First-principles data

Formula	System	Functional	Remark	Final-state term of ΔE$_{B}$(Zn 2p3/2) relative to the substrate peak [eV]
(0001) face of wurtzite-structure ZnO after hydroxylation, carrying 5.6 OH bridges per nm²	surface Zn atom (bonded to 4 O; 1.3 Å below the adsorbate-free surface's top heavy atom; one of 3 alike) beside the adsorbed product of the step OH* + EtSH → SEt* + H2O, adsorption density 0.92 nm⁻²	r²SCAN ΔSCF on r²SCAN+rVV10 geometries	its lab check passed, but had no case like this; the slab has an unscreened polarization field; the product may have lower forms	0.16